Calculated properties

* wurtzite AlN (P63mc), Si on Al's site next to Zn on Al's site, in its lowest form at each charge: DD-r2SCAN (remark: not checked against measurements) relaxation volume in charge state 0 0.1 Å³, formation energy sensitivity to equibiaxial tensile strain in the (001) plane for the defect with charge 0, ∂E_form/∂ε 8 meV/%, dE_f/dε for uniaxial stress ∥ [100] (ε > 0 in tension, q = 0, min. over orientations) -5 meV/%, strain derivative of the defect formation energy for uniaxial stress along [100] (tensile strain positive), charge state 0, maximum over defect orientations 7 meV/%
* α-aluminium oxide (R-3c, rhombohedral), Cl_O–Cl_O center, lowest-energy structure taken separately for each charge: DD-r2SCAN (remark: not checked against measurements) relaxation volume in charge state 0 31.4 Å³, formation energy sensitivity to equibiaxial tensile strain in the (001) plane for the defect with charge 0, ∂E_form/∂ε -941 meV/%, dE_f/dε for uniaxial stress ∥ [100] (ε > 0 in tension, q = 0, min. over orientations) -357 meV/%, strain derivative of the defect formation energy for uniaxial stress along [100] (tensile strain positive), charge state 0, maximum over defect orientations -306 meV/%
* monoclinic hafnium dioxide, In_Hf–C_O center, lowest-energy structure taken separately for each charge: DD-r2SCAN (remark: the pair may not be bound; not checked against measurements) relaxation volume in charge state -3 with the Fermi level at the valence band maximum 17.9 Å³, relaxation volume of the defect with charge -3, electron chemical potential at the CBM 14.1 Å³, change in formation energy per unit tensile biaxial strain in the (001) plane for charge state -3 with the Fermi level at the valence band maximum -257 meV/%, dE_f/dε (uniaxial stress ∥ [100], tensile ε > 0, q = -3, EF = E_VBM) -237 meV/%
* 4H-carborundum, C_i–Al_Si center, lowest-energy structure taken separately for each charge: HSE (remark: not checked against measurements) relaxation volume in charge state +1 with the Fermi level at the valence band maximum 13.9 Å³, relaxation volume of the defect with charge +1, electron chemical potential at the CBM 14.3 Å³, change in formation energy per unit tensile biaxial strain in the (001) plane for charge state +1 with the Fermi level at the valence band maximum -306 meV/%, dE_f/dε for uniaxial stress ∥ [100] (ε > 0 in tension, q = +1, EF = E_VBM, min. over orientations) -128 meV/%, max. dE_f/dε over orientations (uniaxial stress ∥ [100], tensile ε > 0, q = +1, EF = E_VBM) -118 meV/%
* bixbyite In2O3 (Ia-3), Ga on In's site next to interstitial F, in its lowest form at each charge: HSE (remark: not checked against measurements) relaxation volume in charge state 0 -0.2 Å³
* Ti2CN (I41/amd, tetragonal), F_i, most stable site, F takes a site of N and pushes that atom out, F next to 6 Ti and 2 C and 1 N, one N atom moved from its own site to a site of C, host C displaced off the lattice sites: r²SCAN (remark: rough, from a coarse k-mesh) V_rel 10.9 Å³
* HfZrO4 (Pc), C on O's site next to Y on Zr's site, an ordered alloy, in its lowest form at each charge: r²SCAN (remark: not checked against measurements) relaxation volume in charge state +1 with the Fermi level at the valence band maximum 9.9 Å³, relaxation volume of the defect with charge +1, electron chemical potential at the CBM 11.9 Å³, change in formation energy per unit tensile biaxial strain in the (001) plane for charge state +1 with the Fermi level at the valence band maximum -207 meV/%, dE_f/dε (uniaxial stress ∥ [100], tensile ε > 0, q = +1, EF = E_VBM) -2 meV/%
* wurtzite gallium(III) nitride (P63mc, hexagonal), Va_Ga–B_Ga center, lowest-energy structure taken separately for each charge: HSE (remark: not checked against measurements) relaxation volume in charge state -2 with the Fermi level at the valence band maximum -9.3 Å³, relaxation volume of the defect with charge -2, electron chemical potential at the CBM -21.5 Å³, change in formation energy per unit tensile biaxial strain in the (001) plane for charge state -2 with the Fermi level at the valence band maximum 197 meV/%, dE_f/dε for uniaxial stress ∥ [100] (ε > 0 in tension, q = -2, EF = E_VBM, min. over orientations) 33 meV/%, max. dE_f/dε over orientations (uniaxial stress ∥ [100], tensile ε > 0, q = -2, EF = E_VBM) 89 meV/%